First-principles data

amorphous InGaZnO4 (cooled at 270 K/ps), O atom (bonded to 2 In and 2 Zn; to 2 In and 1 Zn without the defect; 2.42 Å from the defect) at interstitial H (charge -1; as a hydroxyl; nearest metals Zn at 2.4 Å, Zn at 2.4 Å, In at 2.5 Å, Ga at 2.6 Å and In at 2.6 Å) / r2SCAN meta-GGA (remark: not checked against measurements; a learned potential made the glass; metals trap two of the electrons, and in HSE06 such forms are almost never as stable as charge +1; without the cell's charged background, about 0.2 eV higher per unit of positive charge; with the core hole its sign may differ) / initial-state O 1s binding energy relative to the average for oxygen in the defect-free film: -0.59 eV / initial-state oxygen 1s core-electron binding energy minus that of the same atom without the defect: -0.17 eV